Calculated properties

CaBe2As2 (space group P-3m1, No. 164) by HSE06 hybrid DFT => computed band gap 1.3 eV
P63/mmc Sr(10-11) on I4/m Ba2CaWO6(001) by r2SCAN+rVV10 => smallest cross-interface atomic separation 2.46 Å, interfacial dipole 0.431 eV
I41/amd HfSiO4(100) on I41/amd ZrSiO4(100) by r2SCAN+rVV10 => work of separation 2.67 J/m², smallest cross-interface atomic separation 2.11 Å, interfacial dipole 0.0359 eV
Zr10Ga3Sb3(10-10) surface (space group P-62m, No. 189) by r2SCAN meta-GGA => WF 4.2 eV